Computed values

formula; space group; case; functional; remark; result; experimental value
amorphous InGaZnO4; -; Ga atom (bonded to 4 O at 1.81 to 1.85 Å), defect-free quenched configuration #7; HSE06 on r²SCAN geometries; "such values missed their lab check; a learned potential made the glass"; nuclear quadrupole coupling constant C_Q of ⁷¹Ga -16.4 MHz; -
Ti; P63/mmc; neutral Ti vacancy; DFT-r2SCAN; not checked against measurements; defect formation enthalpy ΔHf 2.33 eV; Ti (β (bcc), Im-3m): vacancy formation energy 1.55 eV
amorphous indium gallium zinc oxide with an atomic ratio of In:Ga:Zn = 1:3:6; -; "Ga atom (neighbours O at 1.82, 1.83, 1.91 and 2.21 Å; nearest metal Zn at 3.02 Å; 1.85 Å from the defect) at an O vacancy (charge +1; the missing O was bonded to 1 Ga and 2 Zn; nearest metals Zn at 1.8 Å, Ga at 1.8 Å, Ga at 2.8 Å, Zn at 2.9 Å and Zn at 3.4 Å)"; HSE06 on r²SCAN geometries; "not checked against measurements; a learned potential made the glass; it may ionize in a larger cell; this method's Ga and In couplings were 30 to 70% too small in two measured radicals; the isotropic part lacks core polarization; this form is never the stable one in HSE06"; "⁶⁹Ga isotropic hyperfine coupling constant 860 MHz; ⁶⁹Ga principal hyperfine coupling (smallest in magnitude) 822 MHz; intermediate-magnitude ⁶⁹Ga A-tensor principal component 823 MHz; principal ⁶⁹Ga HFCC (largest in magnitude) 935 MHz"; -
surface reaction cyclo[CH2CH2CHCHCH](ads) → CpH(ads) + H(ads) on Al/Ni-terminated NiAl(110); -; -; r²SCAN+rVV10//rev-vdW-DF2; the same calculation in rev-vdW-DF2 missed its lab check; forward activation barrier from the adsorbed reactant 0.68 eV; -